Calculated properties

DFT-r2SCAN predicts that ScZrZn2 (space group P4/mmm, #123) (remark: metallic, and in good metals electrons carry most of the heat) has an electronic thermal conductivity from the Wiedemann–Franz law at 300 K of 17 W/m-K, a Pugh's ratio B/G of 1.97, a compressional wave velocity of 5.17 km/s, a transverse sound velocity of 2.85 km/s, a Debye sound velocity v_D of 3.17 km/s, a T_Debye of 358 K and a minimal lattice thermal conductivity (k_min) of 0.87 W/m-K.
DFT-r2SCAN predicts that ScRu2Si (space group Cmcm, #63) has a scandium 3d density of states at the Fermi energy per eV per scandium atom of 0.30, a ruthenium 4d density of states at the Fermi energy per eV per ruthenium atom of 0.59 and a silicon 3p density of states at the Fermi energy per eV per silicon atom of 0.20.